We ran HSE06 with spin–orbit coupling on AuF (P2_1/m) and found that its intrinsic σ/τ at 300 K is 0.056 ×10¹⁸ per Ω m s, its intrinsic σ/τ at 600 K is 1.3 ×10¹⁸ per Ω m s and its intrinsic σ/τ at 900 K is 4.8 ×10¹⁸ per Ω m s. We ran r2SCAN+rVV10 on CuIn5Se8 (P-42m) (at a temperature of 600 K) and found that its lattice thermal conductivity κ_L of an individual 100 nm crystallite along the a axis is 1.2 W/mK, its b-axis lattice thermal conductivity of a single 100 nm grain is 1.2 W/mK and its intragrain lattice thermal conductivity along c for a grain size of 100 nm is 0.91 W/mK. When valence-band holes in ordered GeSe0.2S0.8 (C2/m) is calculated with r2SCAN with spin–orbit coupling (remark: The undoped crystal's own electrons and holes change the coefficient by 10 μV/K or more up to 10¹⁸ per cm³ at 300 K, up to 10¹⁹ at 600 K and up to 10¹⁹ at 900 K, and the second set's often at heavier doping and lower temperature too. Those values hang on the gap, and on giving electrons and holes the same relaxation time. r2SCAN usually makes a gap too narrow. HSE06 gives these bands a gap of 0.14 eV), the peak τ-scaled power factor σS²/τ at 300 K is 4.8 ×10¹⁰ W/(m K² s), the peak τ-scaled power factor σS²/τ at 600 K is 26 ×10¹⁰ W/(m K² s) and the peak τ-scaled power factor σS²/τ at 900 K is 68 ×10¹⁰ W/(m K² s). We ran r²SCAN on elpasolite AlF6K2Na and found that its dω/dP of the highest-frequency phonon is 9.6 cm-1/GPa, its Grüneisen parameter of the highest-frequency mode is 0.88, its lowest Grüneisen parameter among modes from 50 cm-1 upward is 0.5 and its K_0 is 54 GPa. When GeSiTe3 (P-31m) (at a temperature of 600 K) is calculated with r2SCAN+rVV10, the cutoff frequency for 50% of the phonon heat transport in 100 nm grains is 37 cm^-1 and the cutoff frequency for 90% of the phonon heat transport in 100 nm grains is 74 cm^-1. When Rh2Sr2Zn3 (C2/m) is calculated with r²SCAN, the ħω_max is 28 meV. When Li2GeF6 (P42/mnm) is calculated with r²SCAN, the E_above_hull is 0.0 meV/atom, the E_coh per atom is 4.34 eV/atom and the ρ is 3.66 g/cm3. We ran r2SCAN+rVV10 and r2SCAN on CdS (R3m) (remark: signs depend on the cell's orientation) and found that its piezo constant e15 is -0.21 C/m², its piezo constant e22 is -0.14 C/m², its piezo constant e31 is -0.23 C/m² and its piezo constant e33 is 0.45 C/m². We ran r2SCAN+rVV10 on Rb3InS3 (C2/m) and found that its highest lattice vibrational frequency is 359 cm^-1, its highest zone-centre LO frequency is 359 cm^-1, its DOS-weighted average phonon frequency ω_av is 132 cm^-1, its equivalent Debye temperature for the first phonon frequency moment is 253 K, its largest gap in the vibrational density of states (VDOS) is 62 cm^-1 and its zero-point vibrational energy is 24.5 meV/atom. We ran HSE on electrons in the conduction band of F6HoNaRb2 (I4/m) and found that its thermopower at 600 K for a doping level of 1e+18 cm⁻³ is -494 μV/K, its thermopower at 600 K for a doping level of 1e+19 cm⁻³ is -299 μV/K and its thermopower at 600 K for a doping level of 1e+20 cm⁻³ is -124 μV/K. We ran r2SCAN with spin–orbit coupling on Cu3S2Se2Ta (Cmm2) and found that its undoped Seebeck coefficient at 900 K is 147 μV/K. When BeCdGe2P4 (I-4) is calculated with r²SCAN, the highest electromechanical coupling k² in the thickness-shear mode is 0.1 %, the maximum effective transverse piezoelectric stress constant of a clamped thin film is 0.11 C/m² and the maximum energy harvesting figure of merit is 0.11 GPa. When BBa2IO3 (P-3m1) is calculated with r²SCAN, the hole Fröhlich polaron binding energy is 225 meV and the electron polaron binding energy (Fröhlich model) is 97 meV. When stannite CdCu2GeTe4 is calculated with r2SCAN+rVV10, the mean on-site interatomic force constant (IFC) for Cu is 71 N/m, the mean on-site interatomic force constant (IFC) for Cd is 76 N/m, the mean on-site interatomic force constant (IFC) for Ge is 152 N/m and the mean on-site interatomic force constant (IFC) for Te is 124 N/m. When electrons in the conduction band of CuErPb (P6_3mc) is calculated with HSE, the thermopower at 300 K for a doping level of 1e+18 cm⁻³ is -10 μV/K, the thermopower at 300 K for a doping level of 1e+19 cm⁻³ is -10 μV/K, the thermopower at 300 K for a doping level of 1e+20 cm⁻³ is -10 μV/K and the thermopower at 300 K for a doping level of 1e+21 cm⁻³ is -10 μV/K. When RbAuBr2Cl2 (C2/c) is calculated with r2SCAN+rVV10, the √⟨u_a²⟩ of Br at 298 K is 0.198 Å, the r.m.s. amplitude of vibration of bromine parallel to the b axis at 298 K is 0.159 Å, the u_rms of Br along c at 298 K is 0.172 Å, the √⟨u_a²⟩ of Cl at 298 K is 0.173 Å, the r.m.s. amplitude of vibration of chlorine parallel to the b axis at 298 K is 0.188 Å and the u_rms of Cl along c at 298 K is 0.183 Å.